{"formula": "CCHCHO(ads) → CCHCO(ads) + H(ads) on the Cu(111) surface", "xc": "rev-vdW-DF2", "C-H distance in the transition state (breaking bond) [Å]": 1.78, "magnitude of the transition state's imaginary frequency (rigid slab) [cm-1]": 513, "net Bader charge on the adsorbate in the transition state [e]": -0.81, "zero-point correction to the forward barrier [eV]": -0.20}
{"formula": "CH3C(C)CH(ads) → CH3C(C)C(ads) + H(ads) on the Ru(10-15) surface", "xc": "rev-vdW-DF2", "C-H distance in the transition state (breaking bond) [Å]": 1.67, "magnitude of the transition state's imaginary frequency (rigid slab) [cm-1]": 828, "net Bader charge on the adsorbate in the transition state [e]": -0.92, "zero-point correction to the forward barrier [eV]": -0.16}
{"formula": "reaction Ir(MeCp)* + O* → Ir(cyclo[C(CH2)CHCHCHCH])* + OH* on Ir(211)", "xc": "rev-vdW-DF2", "C-H distance in the transition state (breaking bond) [Å]": 1.42, "H-O distance in the transition state (forming bond) [Å]": 1.17, "magnitude of the transition state's imaginary frequency (rigid slab) [cm-1]": 1170, "net Bader charge on the adsorbate in the transition state [e]": -0.33, "zero-point correction to the forward barrier [eV]": -0.14}
{"formula": "surface dissociation step CH3C(CH2)NCCHN* + * → CH3C(CH)NCCHN* + H* on Co/Si-terminated CoSi(100)", "xc": "rev-vdW-DF2", "C-H distance in the transition state (breaking bond) [Å]": 1.70, "magnitude of the transition state's imaginary frequency (rigid slab) [cm-1]": 580, "net Bader charge on the adsorbate in the transition state [e]": -1.94, "zero-point correction to the forward barrier [eV]": -0.15}
{"formula": "the reaction MoCp2* + O* → Mo(cyclo[CCHCHCHCH])(Cp)* + OH* on Mo(110)", "xc": "rev-vdW-DF2", "C-H distance in the transition state (breaking bond) [Å]": 1.46, "H-O distance in the transition state (forming bond) [Å]": 1.22, "magnitude of the transition state's imaginary frequency (rigid slab) [cm-1]": 1309, "net Bader charge on the adsorbate in the transition state [e]": -2.00, "zero-point correction to the forward barrier [eV]": -0.12}
{"formula": "reaction CH2CH* + O* → CH2C* + OH* on the W(110) surface", "xc": "rev-vdW-DF2", "C-H distance in the transition state (breaking bond) [Å]": 1.59, "H-O distance in the transition state (forming bond) [Å]": 1.24, "magnitude of the transition state's imaginary frequency (rigid slab) [cm-1]": 1523, "net Bader charge on the adsorbate in the transition state [e]": -1.95, "zero-point correction to the forward barrier [eV]": -0.13}
{"formula": "the reaction CH3CH2CHCH* → CH3CHCHCH* + H* on Si-terminated PtSi(011) (axes b < a < c)", "xc": "rev-vdW-DF2", "C-H distance in the transition state (breaking bond) [Å]": 1.68, "magnitude of the transition state's imaginary frequency (rigid slab) [cm-1]": 734, "net Bader charge on the adsorbate in the transition state [e]": -1.01, "zero-point correction to the forward barrier [eV]": -0.16}
{"formula": "the reaction CH3CH(CH)NC(CH3)NCH(CH)CH3* + O* → CH3CH(C)NC(CH3)NCH(CH)CH3* + OH* on Co(0001)", "xc": "rev-vdW-DF2", "C-H distance in the transition state (breaking bond) [Å]": 1.40, "H-O distance in the transition state (forming bond) [Å]": 1.29, "magnitude of the transition state's imaginary frequency (rigid slab) [cm-1]": 1510, "net Bader charge on the adsorbate in the transition state [e]": -2.02, "zero-point correction to the forward barrier [eV]": -0.13}
{"formula": "CH3O(ads) → HCHO(ads) + H(ads) on the Pt(111) surface", "xc": "rev-vdW-DF2", "C-H distance in the transition state (breaking bond) [Å]": 1.55, "magnitude of the transition state's imaginary frequency (rigid slab) [cm-1]": 609, "net Bader charge on the adsorbate in the transition state [e]": -0.12, "zero-point correction to the forward barrier [eV]": -0.17}
{"formula": "surface dissociation step Rh(CH2CHCH2)2* + * → Rh(CH2CHCH2)(CH2CHCH)* + H* on Al/Rh-terminated RhAl(110)", "xc": "rev-vdW-DF2", "C-H distance in the transition state (breaking bond) [Å]": 1.56, "magnitude of the transition state's imaginary frequency (rigid slab) [cm-1]": 749, "net Bader charge on the adsorbate in the transition state [e]": -1.09, "zero-point correction to the forward barrier [eV]": -0.10}
{"formula": "the reaction (EtCp)* → cyclo[C(CHCH3)CHCHCHCH]* + H* on Al/Ir-terminated IrAl(110)", "xc": "rev-vdW-DF2", "C-H distance in the transition state (breaking bond) [Å]": 1.45, "magnitude of the transition state's imaginary frequency (rigid slab) [cm-1]": 667, "net Bader charge on the adsorbate in the transition state [e]": -0.38, "zero-point correction to the forward barrier [eV]": -0.16}
{"formula": "surface dissociation step CH3N(CH3)CH2CHN(CH2)CH3* + * → CH3N(CH3)CH2CHN(CH)CH3* + H* on Al/Co-terminated CoAl(110)", "xc": "rev-vdW-DF2", "C-H distance in the transition state (breaking bond) [Å]": 1.41, "magnitude of the transition state's imaginary frequency (rigid slab) [cm-1]": 434, "net Bader charge on the adsorbate in the transition state [e]": -0.61, "zero-point correction to the forward barrier [eV]": -0.14}
{"formula": "surface dissociation step CH2CCHCCH* + * → CH2CCHCC* + H* on Al/Ni-terminated NiAl(110)", "xc": "rev-vdW-DF2", "C-H distance in the transition state (breaking bond) [Å]": 1.61, "magnitude of the transition state's imaginary frequency (rigid slab) [cm-1]": 820, "net Bader charge on the adsorbate in the transition state [e]": -2.21, "zero-point correction to the forward barrier [eV]": -0.13}
{"formula": "CH3CNH(ads) → CH2CNH(ads) + H(ads) on the Rh(111) surface", "xc": "rev-vdW-DF2", "C-H distance in the transition state (breaking bond) [Å]": 1.54, "magnitude of the transition state's imaginary frequency (rigid slab) [cm-1]": 845, "net Bader charge on the adsorbate in the transition state [e]": -0.29, "zero-point correction to the forward barrier [eV]": -0.14}
{"formula": "CH2CH* → C2H2* + H* on the Ni/Si-terminated NiSi(010) surface (lattice parameters b < a < c)", "xc": "rev-vdW-DF2", "C-H distance in the transition state (breaking bond) [Å]": 1.55, "magnitude of the transition state's imaginary frequency (rigid slab) [cm-1]": 1074, "net Bader charge on the adsorbate in the transition state [e]": -1.61, "zero-point correction to the forward barrier [eV]": -0.15}
{"formula": "elementary step CH2CH* + * → C2H2* + H* on NbSi2(10-12) with Si termination", "xc": "rev-vdW-DF2", "remark": "the barrier may be far too high, as the path may not begin at the reactant's lowest pose", "C-H distance in the transition state (breaking bond) [Å]": 1.47, "magnitude of the transition state's imaginary frequency (rigid slab) [cm-1]": 727, "net Bader charge on the adsorbate in the transition state [e]": -1.68, "zero-point correction to the forward barrier [eV]": -0.14}
{"formula": "reaction Cu(iPr-amd)* → Cu(CH3CH(CH2)NC(CH3)NCH(CH3)CH3)* + H* on Al-terminated θ-CuAl2(001) precovered with 15.9 Al per nm²", "case": "1.83 nm² cell, iPr-amd: N,N'-diisopropylacetamidinate", "xc": "rev-vdW-DF2", "C-H distance in the transition state (breaking bond) [Å]": 1.64, "magnitude of the transition state's imaginary frequency (rigid slab) [cm-1]": 1279, "net Bader charge on the adsorbate in the transition state [e]": -2.70, "zero-point correction to the forward barrier [eV]": -0.21}
{"formula": "cyclo[C(CHCH3)CHCHCHCH]* + O* → cyclo[C(CHCH2)CHCHCHCH]* + OH* on Ni(111)", "xc": "rev-vdW-DF2", "C-H distance in the transition state (breaking bond) [Å]": 1.45, "H-O distance in the transition state (forming bond) [Å]": 1.28, "magnitude of the transition state's imaginary frequency (rigid slab) [cm-1]": 1530, "net Bader charge on the adsorbate in the transition state [e]": -1.16, "zero-point correction to the forward barrier [eV]": -0.20}
{"formula": "reaction Ni(CH2CHCH2)(Cp)* → Ni(CH2CHCH)(Cp)* + H* on Ni-terminated δ-Ni2Si(100) (axes b < a < c)", "xc": "rev-vdW-DF2", "C-H distance in the transition state (breaking bond) [Å]": 1.66, "magnitude of the transition state's imaginary frequency (rigid slab) [cm-1]": 490, "net Bader charge on the adsorbate in the transition state [e]": -0.74, "zero-point correction to the forward barrier [eV]": -0.18}
{"formula": "reaction Ti(CH3)2Cp2* → Ti(CH2)(CH3)Cp2* + H* on Si-terminated TiSi(210) (axes b < c < a)", "xc": "rev-vdW-DF2", "remark": "the barrier may be too low, as DFT didn't follow the whole path", "C-H distance in the transition state (breaking bond) [Å]": 1.77, "magnitude of the transition state's imaginary frequency (rigid slab) [cm-1]": 798, "net Bader charge on the adsorbate in the transition state [e]": -0.65, "zero-point correction to the forward barrier [eV]": -0.19}